We ran DFT (r2SCAN) on Sr5CaAu6 (Immm, orthorhombic) and found that its ρλ figure of merit along the worst transport axis is 12.7 ×10⁻¹⁶ Ω m².
We ran DFT (r2SCAN) on Ga (C2/m) and found that its ρλ figure of merit along the worst transport axis is 7.81 ×10⁻¹⁶ Ω m².
We ran DFT (r2SCAN) on MgNiAs (Pnma) and found that its ρλ figure of merit along the worst transport axis is 37.9 ×10⁻¹⁶ Ω m².
We ran DFT (r2SCAN) on Rh2InGa (P4/mmm, tetragonal) and found that its ρλ figure of merit along the worst transport axis is 16.1 ×10⁻¹⁶ Ω m².